DFT results

formula	symmetry	functional	E_form [eV atom⁻¹]
Cu2TiO3(SeO3)	P-1, no. 2	r2SCAN+rVV10	-1.6
Sc3InSe4	P2/m, no. 10	r2SCAN+rVV10	-1.7